{"compound": "TiCa2O4", "space_group": "Fddd", "system": "(010) surface plane, terminated by 2 O, with Ca beneath, from the bulk band edges", "method": "r2SCAN", "electron affinity [eV]": 2.7}
{"compound": "α-silver orthovanadate", "system": "(11-1) surface plane, terminated by a half-occupied layer of Ag, with O beneath, from the bulk band edges", "method": "HSE06", "electron affinity [eV]": 4.2}
{"compound": "oxide argyrodite Li6O5PBr", "system": "(211) surface plane, terminated by Br (out of O2PBr), with Li, O and 2 Li beneath, from the bulk band edges", "method": "HSE06", "electron affinity [eV]": 0.8}
{"compound": "Ru2Si3", "space_group": "Pbcn", "system": "(100) surface, ending in Si over 2 Ru, from the bulk band edges", "method": "HSE06", "electron affinity [eV]": 4.0}
{"compound": "fluoro-tremolite Mg5Ca2Si8O22F2", "system": "(100) surface plane, terminated by 2 O, with 5 O, 4 Si and 4 O beneath, from the bulk band edges", "method": "r2SCAN", "electron affinity [eV]": 3.5}
{"compound": "TiAlCa2Si2O9F", "space_group": "P1", "system": "(110) surface plane, terminated by 2 O, with 2 O and Ca2AlTiSi2OF beneath, from the bulk band edges", "method": "r2SCAN", "electron affinity [eV]": 3.7}
{"compound": "PtMn2S6", "space_group": "C2/m", "system": "(20-1) surface plane, terminated by 3 S, with Mn2Pt beneath, from the bulk band edges", "method": "r²SCAN+rVV10", "electron affinity [eV]": 5.4}
{"compound": "Zn3MgSe4", "space_group": "I-42m", "system": "(102) surface plane, Zn3MgSe4-terminated, with Zn3MgSe4 beneath, from the bulk band edges", "method": "HSE06", "electron affinity [eV]": 3.8}
{"compound": "HgAg2GeTe3S", "space_group": "Cm", "system": "(110) surface plane, terminated by a half-occupied layer of Te, with Hg beneath, from the bulk band edges", "method": "HSE06", "electron affinity [eV]": 4.6}
{"compound": "Pb2ZrTiO6", "space_group": "Cm", "system": "(010) surface, ending in half a plane of O over Pb2ZrTiO2, from the bulk band edges", "method": "HSE06", "electron affinity [eV]": 2.9}
{"compound": "LiEu4C3N6I3", "space_group": "P6_3/mmc", "system": "(10-10) surface plane, I-terminated, with 2 Eu beneath, from the bulk band edges", "method": "r2SCAN", "electron affinity [eV]": 1.5}
{"compound": "MnSrBaSe3", "space_group": "Pnma", "system": "(100) surface plane, Sr-terminated, with Se, Ba, Se, Mn and Se beneath, from the bulk band edges", "method": "r²SCAN+rVV10", "electron affinity [eV]": 1.1}
{"compound": "Zn2SnSiAs4", "space_group": "I-42m", "system": "(001) surface, ending in half a plane of Zn over 2 As, from the bulk band edges", "method": "HSE06", "electron affinity [eV]": 3.9}
{"compound": "silver vanadium phosphorus oxide (Ag2VO2(PO4))", "space_group": "C2/m", "system": "(20-1) surface plane, Ag2O-terminated, with 3 O beneath, from the bulk band edges", "method": "HSE06", "electron affinity [eV]": 4.3}
{"compound": "CoSr2Si2O7", "space_group": "P-42_1m", "system": "(101) surface plane, terminated by O (out of 3 O), with Sr, 2 O (out of 3 O) and Si beneath, from the bulk band edges", "method": "r²SCAN+U", "electron affinity [eV]": 1.2}
{"compound": "half-Heusler NiYSb", "system": "(111) surface plane, Y-terminated, with Ni beneath, from the bulk band edges", "method": "r2SCAN", "electron affinity [eV]": 2.7}